Simulation summary

Ni (100)–monolayer BiOCl interface by r²SCAN+rVV10 with HSE06 band edges (remark: this method failed a lab check: a barrier's change between two contacts, against spectra) -> Schottky barrier height for holes 3.851 eV
a-ZrO$_2$/LuPt interface by r²SCAN with HSE06 band edges (remark: a learned potential made the glass; doubtful) -> Schottky barrier height for holes 4.287 eV
amorphous Ge0.7Al0.3O1.85 on 4H-SiC by r²SCAN with hybrid band edges (remark: a learned potential made the glass) -> hole barrier height 3.627 eV
crystalline W3AlC4 on amorphous Al2O3 with 2 O/nm² between them by r²SCAN with HSE06 band edges (remark: a learned potential made the glass; doubtful) -> Schottky barrier height for holes 3.653 eV
crystalline WYC2 on amorphous Al2O3 by r²SCAN with HSE06 band edges (remark: a learned potential made the glass; doubtful) -> Schottky barrier height for holes 4.646 eV
a-Al$_2$O$_3$/crystalline Mo$_3$TiC$_4$ interface, interfacial oxygen 7 nm⁻² by r²SCAN with HSE06 band edges (remark: a learned potential made the glass; doubtful) -> Schottky barrier height for holes 3.465 eV
amorphous Hf0.6B0.4O1.8 on 4H-SiC by r²SCAN with hybrid band edges (remark: a learned potential made the glass) -> hole barrier height 2.541 eV
a-Al$_2$O$_3$/largely disordered Mg$_3$Mo interface by r²SCAN with HSE06 band edges (remark: a learned potential made the glass; doubtful) -> Schottky barrier height for holes 5.036 eV
a-HfO$_2$/GaN (0001) insulator-semiconductor interface by r²SCAN with dielectric-dependent hybrid r²SCAN band edges (remark: a learned potential made the glass; this method failed its lab check) -> hole barrier height 0.92 eV, E$_c$(HfO$_2$) − E$_v$(GaN) 5.37 eV; vs measured: the interface of GaN with HfO2: valence band offset = 0.3 eV (in size)
a-HfSiO$_4$/Ag$_3$In interface by r²SCAN with HSE06 band edges (remark: a learned potential made the glass; doubtful) -> Schottky barrier height for holes 4.606 eV
amorphous Be0.5Ta0.5O1.5N0.17 on GaN by r²SCAN with hybrid band edges (remark: a learned potential made the glass) -> hole barrier height 0.758 eV
a-HfO$_2$/crystalline W$_3$Os interface, interfacial oxygen 2 nm⁻² by r²SCAN with HSE06 band edges (remark: a learned potential made the glass; doubtful) -> Schottky barrier height for holes 3.658 eV